First-principles data

Calculations on hexagonal Ta3SeI7 (space group P6_3mc, No. 186) with HSE06+D3 yield a theoretical least direct gap of 1.25 eV, a theoretical band gap with spin-orbit coupling of 1.18 eV, a density of 7.89 g/cm³ and an energy above competing phases of -43 meV/atom.
Calculations on CaB2O4 (space group Pbcn) with HSE yield a theoretical least direct gap of 7.29 eV.
Calculations on tetragonal MgCrO4 (magnesium chromate) (space group I4_1/a, No. 88) with HSE yield a theoretical least direct gap of 2.83 eV.
Calculations on orthorhombic Ag2ZnScF7 (space group Imm2, No. 44) with HSE yield a theoretical least direct gap of 4.06 eV.
Calculations on rhombohedral ZnGaAsS (space group R3m, No. 160) with HSE yield a theoretical least direct gap of 1.98 eV.
Calculations on half-Heusler TiPtSn (space group F-43m) with HSE yield a theoretical least direct gap of 2.20 eV and a theoretical band gap with spin-orbit coupling of 1.26 eV.
With HSE, we obtain for ZnSnSbP (space group I212121) a theoretical least direct gap of 0.51 eV.
Calculations on rhombohedral Ba3Ga4O9 (space group R-3m, No. 166) with HSE yield a theoretical least direct gap of 3.84 eV and a theoretical band gap with spin-orbit coupling of 3.77 eV.
With HSE, we obtain for CaBi2O4 (space group C2/m) a theoretical least direct gap of 4.10 eV, a theoretical band gap with spin-orbit coupling of 3.80 eV, a density of 6.71 g/cm³ and an energy above competing phases of 30 meV/atom.
With HSE, we obtain for CsYHgSe3 (space group Cmcm) a theoretical least direct gap of 2.36 eV and a theoretical band gap with spin-orbit coupling of 2.26 eV. When it is measured, the optical gap is 2.54 eV (orthorhombic, single crystal, (001) face).
With HSE, we obtain for PtSnS (space group Pca21) a theoretical least direct gap of 1.22 eV.
Calculations on tetragonal ZnIn2SnP4 (space group I-42m, No. 121) with HSEsol yield a theoretical least direct gap of 1.52 eV, a density of 4.73 g/cm³ and an energy above competing phases of 7 meV/atom.
With HSEsol, we obtain for orthorhombic Ag5SiO4 (space group Pnnm, No. 58) a theoretical least direct gap of 1.82 eV, a theoretical band gap with spin-orbit coupling of 1.59 eV, a density of 7.60 g/cm³ and an energy above competing phases of 14 meV/atom.
Calculations on cubic MgHg3Se4 (space group P-43m, No. 215) with r²SCANh yield a theoretical least direct gap of 0.76 eV, a density of 6.87 g/cm³ and an energy above competing phases of 11 meV/atom.
With HSE, we obtain for monoclinic KIn5S8 (space group C2/m, No. 12) a theoretical least direct gap of 2.41 eV.
Calculations on Be2SnGeP4 (space group I-4) with HSE yield a theoretical least direct gap of 1.83 eV, a theoretical band gap with spin-orbit coupling of 1.58 eV, a density of 3.73 g/cm³ and an energy above competing phases of 18 meV/atom.
With HSE, we obtain for SmMoO4Cl (space group C2/m) (remark: 4f levels left out) a theoretical least direct gap of 4.29 eV and a theoretical band gap with spin-orbit coupling of 3.90 eV.
Calculations on 3C-silicon carbide with r²SCANh yield a theoretical least direct gap of 5.73 eV, a density of 3.24 g/cm³ and an energy above competing phases of -316 meV/atom. As measured, SiC (F-43m) has a smallest direct gap of 6.0 eV (3C, 298 K) and a density of 3.2 g/cm³ (3C, 300 K).
With HSE, we obtain for rhombohedral Mg2GaCr3S8 (space group R-3m, No. 166) a theoretical least direct gap of 2.38 eV.
With HSE, we obtain for tetragonal Cu2BeGeS4 (space group I-4, No. 82) a theoretical least direct gap of 2.45 eV, a theoretical band gap with spin-orbit coupling of 2.35 eV, a density of 4.03 g/cm³ and an energy above competing phases of -13 meV/atom.
Calculations on trigonal Mg3P2 (magnesium phosphide) (space group P-3m1, No. 164) with HSE yield a theoretical least direct gap of 2.60 eV, a density of 2.31 g/cm³ and an energy above competing phases of 32 meV/atom. Experimentally, Mg3P2 (Ia-3) has a band gap of 1.6 eV (approximate value). Experimentally, Mg3P2 (anti-Mn2O3 type, Ia-3) has a density of 2.06 g/cm³ (298 K).
With r²SCANh, we obtain for orthorhombic bismuth metasilicate (space group Cmc2_1, No. 36) a theoretical least direct gap of 4.04 eV, a density of 7.87 g/cm³ and an energy above competing phases of 14 meV/atom.
With HSE, we obtain for triclinic YWN2 (space group P-1, No. 2) a theoretical least direct gap of 0.75 eV.
Calculations on triclinic Li11Nb12O36 (space group P1, No. 1) with r²SCAN yield a theoretical least direct gap of 1.14 eV.